Calculations on the reaction MoHCp2* → MoH(Cp)* + (Cp)* on Mo(110) with harmonic transition-state theory on r2SCAN+rVV10//rev-vdW-DF2 (remark: the same calculation in rev-vdW-DF2 missed its lab check on barriers; the saddle has no imaginary mode on a rigid slab) yield a log10 of the forward rate constant in s⁻¹ at 200 °C of 9.8, a log10 of the forward rate constant in s⁻¹ at 300 °C of 10.3, a log10 of the forward rate constant in s⁻¹ at 400 °C of 10.8 and a log10 kb (s⁻¹ per site, unit coverages) at 300 °C of 7.5.

Calculations on the surface reaction HCOOH_ads → HCO_ads + OH_ads over Ru(101̄1) with harmonic transition-state theory on optB88-vdW//rev-vdW-DF2 (remark: the same calculation in rev-vdW-DF2 missed its lab check on barriers) yield a log10 of the forward rate constant in s⁻¹ at 200 °C of 11.6, a log10 of the forward rate constant in s⁻¹ at 300 °C of 12.0, a log10 of the forward rate constant in s⁻¹ at 400 °C of 12.2, a log10 kb (s⁻¹ per site, unit coverages) at 300 °C of 1.4 and a log10 γ at 300 °C, γ = reaction probability per gas-surface collision of 0.0.

With harmonic transition-state theory on optB88-vdW//rev-vdW-DF2, we obtain for the reaction Rh(CH2CHCH2)3* + H* → Rh(CH2CHCH2)2* + CH3CHCH2* on Rh(111) (remark: the same calculation in rev-vdW-DF2 missed its lab check on barriers; only an estimate, as no saddle converged) a base-10 logarithm of the per-site forward rate constant in s⁻¹ at 200 °C and unit coverages of 8.5, a base-10 logarithm of the per-site forward rate constant in s⁻¹ at 300 °C and unit coverages of 9.2, a base-10 logarithm of the per-site forward rate constant in s⁻¹ at 400 °C and unit coverages of 9.7 and a log10 kb (s⁻¹ per site, unit coverages) at 300 °C of -9.8.

Calculations on the reaction HCOOH* → CHOH* + O* on Ir(111) precovered with 11.6 F per nm² (1.03 nm² cell) with harmonic transition-state theory on r2SCAN+rVV10//rev-vdW-DF2 (remark: the same calculation in rev-vdW-DF2 missed its lab check on clean surfaces' barriers) yield a log10 of the forward rate constant in s⁻¹ at 200 °C of -7.3, a log10 of the forward rate constant in s⁻¹ at 300 °C of -3.9, a log10 of the forward rate constant in s⁻¹ at 400 °C of -1.4 and a log10 kb (s⁻¹ per site, unit coverages) at 300 °C of -0.3.